compound & space group & functional & E_coh [eV per atom] \\
\hline
tetrapotassium hexaniobate & #33 & r2SCAN+rVV10 & 6.27 \\
KYTe2O6 & #62 & r2SCAN & 4.69 \\